First-principles data

formula	system	functional	remark	O K-edge XAS peak cross-section (1st of 3 peaks) [Mb]	maximum cross-section σ_max of O K-edge absorption peak 2 of 3 [Mb]	O K-edge absorption cross section at the 3rd of 3 peaks [Mb]
amorphous In-Ga-Zn oxide (In:Ga:Zn = 10:1:1)	O atom (neighbours In at 2.07 Å (which has 5 O), In at 2.12 Å (5 O), In at 2.18 Å (6 O), In at 2.22 Å (6 O)), defect-free, quenched sample 6, 1 eV broadening, energy scale calibrated to ZnO's measured peak	LAK with a full core hole on r2SCAN geometries	not checked against measurements; a learned potential made the glass	1.09	0.78	0.68